Calculated properties

Formula & Space group & Functional & Mean bond length between the V site and its 12 nearest neighbours [angstrom] \\
\hline
VMnB$_8$ & P2/m & DFT-PBE & 2.190 \\
HfVSiGe & Cm & DFT-PBEsol & 2.749 \\